* α-Ga2O3 (R-3c) with Ti on 3.12% of the Ga sites (1.3×10²¹ cm⁻³), periodic array of neutral dopants, at the undoped r2SCAN lattice, site symmetry 1, no spin-orbit coupling: LAK on r²SCAN geometries (remark: not checked against measurements; another form is close in energy, and other methods may prefer it) Ē_d,maj − EV of the lowest Ti d level in the CB 4.96 eV, onset of the lowest majority-spin Ti d-derived states in the conduction band above the VBM 4.86 eV, E_top − E_VBM of the lowest majority-spin Ti d resonance in the conduction band 5.04 eV, electron filling of the lowest-lying majority-spin titanium d level within the conduction band 0.0 %, percentage of the lowest majority-spin Ti d level in the conduction band residing on Ti 81 %